DFT results

* CoSi (cobalt monosilicide) [P213], Mn replacing Si (Mn_Si): GGA-PBEsol on-site magnetic moment of the Mn point defect, component along the net moment of the supercell 3.00 Bohr magnetons